Simulation summary

Compound & Space group & Functional & Isotropic shear modulus μ (Hill approximation) [GPa] & Polycrystalline Young's modulus (Hill) [GPa] & C11 [GPa] & C12 [GPa] & C13 [GPa] & C33 [GPa] \\
\hline
rhombohedral ScSiO & R-3m, rhombohedral & MACE-MPA-0 (machine-learned potential) & 45.88 & 112.7 & 128.6 & 31.80 & 45.61 & 118.5 \\